Simulation summary

Q: What does r2SCAN+rVV10 give for the (100) surface of CaRuSn (P4/nmm) (6.8 Å film)?
A: The average DOS within approximately ±0.2 eV of the Fermi level is 0.693 states/eV per atom.

Task: estimate the hybrid DFT (HSE06) result for MgScZnIn (F4̄3m, no. 216).
Answer: average DOS within approximately ±0.2 eV of the Fermi level 0.295 states/eV per atom and average electron speed at the Fermi level 6.679 10⁵ m/s